{"formula": "AlBN2", "sg": "P3m1", "case": "at 20 GPa", "xc": "r2SCAN", "computed band gap [eV]": 4.48}
{"formula": "monoclinic ordered MgGe0.5Si0.5O3", "sg": "Cc, #9", "case": "+4.5% shear, axes [100] and [010]", "xc": "HSEsol", "computed band gap [eV]": 5.38}
{"formula": "tetragonal ScAsO4", "sg": "I-4, #82", "xc": "HSE03", "computed band gap [eV]": 6.09}
{"formula": "orthorhombic CeCuZn", "sg": "Imm2, #44", "xc": "PBE+D3(BJ)", "computed band gap [eV]": 0.00}
{"formula": "GaAlN2", "sg": "P3m1", "xc": "GW (G0W0@PBE)", "computed band gap [eV]": 4.31}
{"formula": "Zr4Se5S3", "sg": "Cm", "xc": "vdW-DF-cx", "remark": "doubtful: the gap is so narrow that the bands may be crossed or inverted", "computed band gap [eV]": 0.13}
{"formula": "rhombohedral MoSTe", "sg": "R3m, #160", "case": "under biaxial strain of +1.2% in the (0001) plane", "xc": "HSE06@PBE", "computed band gap [eV]": 0.70}
{"formula": "SnSi7C8", "sg": "P3m1", "case": "+1.6% biaxial strain in the (0001) plane, other dimensions held", "xc": "r2SCAN", "computed band gap [eV]": 1.41}
{"formula": "monoclinic Pb2Se2VO8Cl", "sg": "P2_1, #4", "case": "at a pressure of 4 GPa", "xc": "HSE06", "computed band gap [eV]": 2.14, "experiment": "Pb2Se2VO8Cl (monoclinic) at ambient pressure: band gap = 2.41 eV"}
{"formula": "monoclinic InCu7O4", "sg": "C2/m, #12", "xc": "PBEsol", "computed band gap [eV]": 0.27}
{"formula": "Lu3LaB", "sg": "Pm-3m", "xc": "r2SCAN", "computed band gap [eV]": 0.00}
{"formula": "MnCl2", "sg": "C2/m", "case": "+2% uniaxial strain along [100]", "xc": "vdW-DF-cx", "computed band gap [eV]": 1.82}